Calculated properties

When thermal ALD of ScSi on Sc/Si-terminated ScSi(010) (axes c < a < b) from Sc(acac)3, then Si2H6 (doses: 10 Pa for 2 s then 100 Pa for 10 s, with 5 s purges, acac: acetylacetonate) is calculated with a mean-field microkinetic model on rev-vdW-DF2 (worse than guessing on published processes) (remark: this model missed its lab check; the model has no silicide that is richer in Si; the precursor already loosens a ligand as it lands; the model has no sink for the precursor's carbon, so any that stays limits growth; no growth of ScSi, with solid C favoured; that may be false, as this functional puts deposition too far uphill), the net growth per cycle (GPC) of Sc at 300 °C is 0.00 atoms/nm².